Computed values

| compound | symmetry | system | method | result |
|---|---|---|---|---|
| Y5AgSe8 | I-4 | +3.38% shear strain between [001] and [100] | WC | calculated band gap 1.49 eV |
| cubic Ag2HfSeO6 | Fm-3m | constrained to the Ag2HfTeO6 lattice | QSGW | calculated minimum vertical band gap 3.284 eV |
| C8H2I4O4 | C2/m | at 4.5 GPa | r2SCAN | directionally averaged hole effective mass (harmonic mean) 0.679 mₑ |
| orthorhombic Ti4ZnCd | Pmmn | - | PBEsol | K0 107 GPa |
| V6AgAu | Pm-3 | - | r2SCAN | volume per atom 14.2 Å³/atom |
| monoclinic Hf2ZrVMn2Si4 | Cm | - | HSE06 | DOS within ~0.2 eV of EF 0.322 states/eV per atom |
| rhombohedral Fe3Si2 | R-3m | - | PBEsol+SOC | magnetic moment per atom 0.92 Bohr magnetons per atom |
| monoclinic BaO4 | P2/m | - | LDA | DOS within ~0.2 eV of EF 0.722 states/eV per atom |
| tetragonal LaCr2Si2 | I4/mmm | - | PBEsol | volume per atom 17.2 Å³/atom |
| trigonal Sn2Zr2S7Se | P3m1 | - | PET-OMat-S+D3(BJ) (machine-learned potential) | elastic stiffness c44 11.74 GPa; Poisson's ratio from the Hill-averaged bulk and shear moduli 0.239 |
| AgCu2S2O10 | C2/m | -3% uniaxial strain along [010] | r2SCAN | 589 nm refractive index 1.084; optical extinction coefficient at a wavelength of 589 nm 0.781; 193 nm refractive index 1.776; optical extinction coefficient at a wavelength of 193 nm 0.124 |
| orthorhombic Ta6MoW4Ru | Imm2 | - | HISS | volume per atom 16.4 Å³/atom |